The (100) surface plane of ordered YSc₁.₅Ga₀.₅N₃ (space group C2/m) (d_slab = 13.7 Å) was studied in HSE06, where its electron affinity (EA) equals 2.05 eV.

Fe3Al2Si (space group P63/mmc) was studied in r2SCAN+rVV10, where its electronic DOS in a window of about ±0.4 eV centered on the Fermi energy equals 0.435 states/eV per atom, its DOS spin polarization near EF equals -16.55 % and its largest on-site spin moment equals 1.951 μB.

When GaP (F-43m) is measured, the band gap is 2.25 eV (zincblende, indirect). zinc-blende GaP (space group F-43m) was studied in r²SCAN, where its calculated largest spacing between adjacent energy levels near the Fermi level equals 1.845 eV and its calculated ε(lowest unoccupied) − ε(highest occupied) equals 1.845 eV.

An aluminum atom occupying a platinum lattice site (AlPt) (next to 5 Ag and 3 Pt) in Sr₂Pt₅Ag₅ (space group Pmmm) (sublattice concentration 1/10) was studied in GGA-PBEsol, where its substitutional energy equals -0.86 eV.

Neutral helium in an interstitial position (Heᵢ) in WPt₆Zn (space group P4/mmm) (32-atom supercell, elemental reference states) was studied in r²SCAN, where its E_form equals 4.37 eV.

Within HSE06, a (110) surface slab of MgCu₅ (~10 Å slab cut parallel to the {311} planes of the cubic parent structure) is found to have a workfunction of 4.31 eV.

Within AM05, a neutral P vacancy (next to 6 Ru and 3 Zr) in ZrRuP (space group P31m) (27-atom cell) is found to have an electronic DOS in a window of about ±0.4 eV centered on the Fermi energy of 0.488 states/eV per atom.

Within SevenNet-0 (machine-learned potential), the neutral tellurium vacancy (VTe) (6-fold site) in GeBiTe₃ (space group P-1) (30-atom supercell, elemental reference states) (remark: doubtful: it includes the strain energy of another functional's geometry) is found to have an E_form of 0.64 eV.

Within r²SCAN, V₂WSi₃Ge₃ (space group C2) is found to have a cell volume per atom of 13.7 Å³/atom.

Within SevenNet-0 (machine-learned potential), Pb4O2SBr2 (space group C2/m) (remark: without LO-TO splitting) is found to have a maximum zone-center phonon frequency (no LO-TO splitting) of 388 cm-1.

CaSn₂Se₃ (space group C2/m) was studied in r²SCAN, where its cell volume per atom equals 27.2 Å³/atom.

Within HSE06, the (100) surface of Cs2RuO2Cl4 (space group I4/mmm) (7.2 Å film) is found to have an ionization potential (IP) of 7.56 eV.

Within r2SCAN+D3(BJ), the neutral gallium vacancy (VGa) (site 2 of 2) in ordered Sc₀.₃₇₅Ga₀.₃₇₅Al₀.₂₅N (space group Cmm2) (32-atom supercell, elemental reference states) is found to have an E_form of 7.34 eV.

Li substituting for Au in Sr2Au (space group I4/mcm) (1 in 8) was studied in r²SCAN, where its a equals 7.761 Å, its c lattice constant equals 7.318 Å, its average distance from the dopant site to its 10 nearest neighbors equals 3.478 Å and its relative change in volume per atom equals 2.351 %.

ordered PbSnS₀.₅Se₁.₅ (space group P4mm) was studied in GGA-PBEsol, where its formation energy equals -0.49 eV per atom.

The (100) surface plane of BaZn₂Al₅ (space group Immm) (d_slab = 6.3 Å) was studied in r²SCAN, where its nearest-neighbor distance averaged over all atoms equals 2.673 Å, its distance between the top and bottom atomic planes of the slab equals 4.760 Å and its shortest interatomic distance equals 2.505 Å.

The (110) surface plane of ordered LaIn₀.₅Ga₀.₅ (space group P4/mmm) (d_slab = 10.7 Å) was studied in MS-PBEl (remark: doubtful: it includes the strain energy of another functional's geometry), where its surface energy per unit area equals 0.79 J/m^2.

The (110) surface plane of Rh₄PtGa₅ (space group P4/mmm) (d_slab = 4.1 Å) was studied in PET-OMat-S (machine-learned potential), where its surface energy per unit area equals 1.26 J/m^2.

Sc₆PtSe₂ (space group P-62m) was studied in MACE-MPA-0 (machine-learned potential), where its C44 equals 50.30 GPa, its VRH Poisson's ratio equals 0.328, its isotropic aggregate VP equals 4.660 km/s, its transverse elastic wave velocity in the polycrystal equals 2.359 km/s and its ΘD (elastic) equals 289.2 K.

SrCa5Se6 (space group C2/m) was studied in HISS (remark: doubtful), where its electron effective mass equals 0.37 m₀.

A neutral C vacancy (site 4 of 8) in TiSi7C8 (space group Cm) (32-atom cell) was studied in r²SCAN, where its average displacement of first-nearest-neighbor atoms away from the defect site equals 0.048 Å and its maximum change in position of a host atom equals 0.068 Å.

Within MACE-MPA-0 (machine-learned potential), KBiTe₂ (space group R-3m) is found to have a cell volume per atom of 37.8 Å³/atom.

Within MACE-MPA-0+D3(BJ) (machine-learned potential), Cr substituting for Fe (site 2 of 2) in FeSi2 (space group Cmce) (1 in 8) is found to have a substitutional energy of 1.24 eV.

CuGa₂AsSe₂ (space group Cmc2₁) was studied in vdW-DF (remark: doubtful: the gap is so narrow that the bands may be inverted), where its electron effective mass equals 0.07 m₀.